Calculated properties

DD-RSH-CAM predicts that rhodium substituting for silicon in sinoite (N2OSi2) has a distance from the Rh atom to its nearest neighbour, O (charge -4) of 2.08 Å and a displacement of the Rh atom from the lattice site (charge -4) of 0.75 Å.
DD-RSH-CAM gives Rh on Y's site in cubic Y2O3 [Ia-3] (on the 8a site with 6 O neighbours at a mean 2.28 Å) (remark: this charge state isn't settled) a distance from the Rh atom to its nearest neighbour, O (charge +4) of 1.90 Å, a displacement of the Rh atom from the lattice site (charge +4) of 0.00 Å, a distance from the Rh atom to its nearest neighbour, O (charge +2) of 1.97 Å, a displacement of the Rh atom from the lattice site (charge +2) of 0.00 Å, a distance from the Rh atom to its nearest neighbour, O (charge +1) of 2.05 Å and a displacement of the Rh atom from the lattice site (charge +1) of 0.00 Å.